We ran r2SCAN meta-GGA on a Ga atom (bonded to 4 O; 2.44 Å from the defect) at an O vacancy (charge +2; the missing O was bonded to 2 Ga and 1 Zn; nearest metals Ga at 2.0 Å, Ga at 2.4 Å, Zn at 2.7 Å, Ga at 3.5 Å and Ga at 3.7 Å) in amorphous Ga-Zn oxide (Ga:Zn = 1:1) (remark: such values missed their lab check; a learned potential made the glass) and found that its ⁷¹Ga NMR quadrupolar coupling parameter C_Q is -12.2 MHz and its EFG asymmetry parameter η is 0.63. We ran r2SCAN on PBEsol geometries on randomly placed Sb atoms on Al sites in nickel monoaluminide (NiAl) (space group Pm-3m, No. 221) (2.8 defects per 100 lattice sites, i.e. 6% of the Al sublattice) and found that its density of states at the Fermi level is 0.37 states/(eV atom). When the etch step (*C)2(*CH)CH + Br(g) → (*C)2(*CH)C• + HBr(g) (Br• taking H) on C(100)-(2×1):H diamond, singly H-terminated dimer atoms (cell area 1.01 nm²) is calculated with r2SCAN+rVV10 (remark: not checked against measurements; the gas has taken charge in one state, which semilocal DFT tends to put too low; without the halogen atom's spin-orbit coupling), the adsorption energy before reaction (negative if bound) is -0.77 eV. We ran HSE06 on r2SCAN geometries on an O atom (bonded to 3 Ga; 3.45 Å from the defect) at interstitial H (charge -1; as a hydroxyl; nearest metals Ga at 2.4 Å, Ga at 2.6 Å, Zn at 2.7 Å, Ga at 2.8 Å and In at 3.0 Å) in non-crystalline In–Ga–Zn oxide with [In]:[Ga]:[Zn] = 1:4:1 (remark: such values missed their lab check; a learned potential made the glass; it may ionize in a larger cell; metals trap two of the electrons, and in HSE06 such forms are almost never as stable as charge +1) and found that its C_Q (e²qQ/h) of ¹⁷O is 5.38 MHz. When a near-interfacial O vacancy in the Al₂O₃/InP(001) heterostructure (In-terminated substrate) (1.1 Å into the amorphous Al2O3 from interface 1, the upper cation-terminated (001) face of InP against Al2O3, at a site bonded to 2 Al + 1 In) is calculated with HSE06 hybrid DFT (remark: one site in one model; this method missed its lab check), the isotropic In-115 hyperfine coupling constant of the atom with the largest spin density, charge state +1 is 6247.0 MHz. We ran HSE06 hybrid DFT on an O vacancy near the interface of HfO2/SiO2 on Si(001) (model 2) (4.6 Å into the amorphous HfO2 from interface 3, the second interface of SiO2 with HfO2, at a site bonded to 3 Hf) (remark: one site in one model; one charge is only metastable; the glass itself may hold the carrier; not converged with the cell's size; a lower structure may be missing; this method missed its lab check) and found that its +2/+1 CTL with respect to the VBM of Si is 1.55 eV, its thermodynamic transition level (+2/+1), energy below the conduction band minimum of Si is -0.43 eV, its Fermi level above the amorphous HfO₂ VBM at which charge states +2 and +1 have equal formation energy is 4.63 eV, its thermodynamic transition level (+2/+1), energy below the conduction band minimum of amorphous HfO₂ is 0.92 eV, its Fermi level above the amorphous SiO₂ VBM at which charge states +2 and +1 have equal formation energy is 5.14 eV and its thermodynamic transition level (+2/+1), energy below the conduction band minimum of amorphous SiO₂ is 2.33 eV. We ran RPBE on a Zr adatom on Au(100) (remark: the same calculation in r2SCAN+rVV10 missed its lab check on barriers; the adatom is metastable, as it's lower once it enters or rearranges the surface) and found that its activation barrier for atomic exchange between the adatom and the surface layer is 0.005 eV. When an O atom (in C9H17N2O3Zr; bonded to H and O; donating an H bond to O) of the adsorbed product of the step O-Zr(C5H5)(NMe2)2* + O3 → O-Zr(C5H5)(NMe2)(NMeCH2-OOOH)* (earlier: ZrCp(NMe2)3 binds at O-H and loses NMe2 as HNMe2) on SiO₂(101) (α-cristobalite, single SiOH: 4.9 nm⁻²) (θ = 0.61 nm⁻²) is calculated with r2SCAN ΔSCF on r2SCAN+rVV10 geometries (remark: its lab check passed, but had no case like this; the product may have lower forms), the initial-state component of the O 1s binding energy shift with respect to the substrate line is 1.37 eV. We ran HSE06 on r2SCAN geometries on an O atom (bonded to 2 In and 2 Zn; 2.77 Å from the defect) at interstitial H (charge +1; as a hydroxyl; nearest metals Ga at 2.4 Å, Ga at 2.5 Å, In at 2.6 Å, Ga at 2.7 Å and In at 3.0 Å) in non-crystalline In–Ga–Zn oxide with [In]:[Ga]:[Zn] = 1:2:1 (remark: such values missed their lab check; a learned potential made the glass) and found that its C_Q (e²qQ/h) of ¹⁷O is -2.40 MHz. When the Si–C complex (Si_Zr–C_O) in monoclinic zirconium(IV) oxide (space group P2₁/c, No. 14) (defect charge -2, O site with CN = 4, C1 point symmetry) is calculated with RPBE at r2SCAN's lattice (remark: the structure may be metastable in r2SCAN), the ⟨d(Si–O)⟩ over 3 O neighbors of the defect Si is 1.696 angstrom and the d(C–Si) at the defect is 1.822 angstrom. We ran r2SCAN meta-GGA on an O atom (bonded to 3 Ga; 3.30 Å from the defect) at an O vacancy holding two H (charge 0; as two H on metals; the missing O was bonded to 3 Ga; nearest metals Ga at 2.0 Å, Ga at 2.1 Å, Ga at 2.5 Å, Ga at 3.4 Å and In at 3.5 Å) in amorphous oxide of In and Ga in the atomic ratio 1:5 (remark: such values missed their lab check; a learned potential made the glass) and found that its C_Q (e²qQ/h) of ¹⁷O is 6.56 MHz and its EFG asymmetry parameter η is 0.41. When the reaction SiH3N(CH3)2* → SiH2N(CH3)2* + H* on Si-terminated IrSi(011) (axes b < a < c) precovered with 3.8 PF3 per nm² (A = 1.57 nm²) is calculated with rev-vdW-DF2 (remark: this method missed its lab check on clean surfaces' barriers; the layer rearranges into a higher form than its reference, and a lower one may exist; the clean surface's value is doubtful), the difference in gas-referenced transition-state energy between the covered and clean surfaces (covered − clean) is 1.08 eV.